Computed values

HSE12s predicts that TaNb2W4Ru (space group R-3m) has a mean density of states in a window of roughly ±0.2 eV centred on EF of 0.381 states/eV per atom.

r2SCAN meta-GGA predicts that MnPt7 (space group Cmmm) (+1.5% biaxial strain in (001), no Poisson relaxation) has a net magnetic moment μ of 0.66 Bohr magnetons per atom.